We ran r2SCAN+rVV10 on NaInS2 (I41/amd) (remark: the crystal is unstable) and found that its energy to give off solid S is 1.48 eV per S atom.